First-principles data

orthorhombic Be15SiB2C6 [Pmmn]
functional: r2SCAN
mass per unit volume: 2.47 g/cc
ΔE vs. competing phases: 37 meV/atom
E_coh: 5.18 eV per atom

(001) monoclinic SrGdMnCrO6 surface [P21]
functional: r2SCAN+U
surface energy per unit area: 1.39 J/m^2

monoclinic terbium zirconium vanadium oxide (TbZrVO6) [C2/c]
functional: r2SCAN
remark: 4f moments left out
total magnetic moment per atom: 0.00 μB per atom

Ti3Cu3Sb4 [P3m1]
functional: r2SCAN+rVV10
mass per unit volume: 6.97 g/cc
ΔE vs. competing phases: 43 meV/atom
E_coh: 4.16 eV per atom
electronic DOS g(EF): 0.56 per eV per atom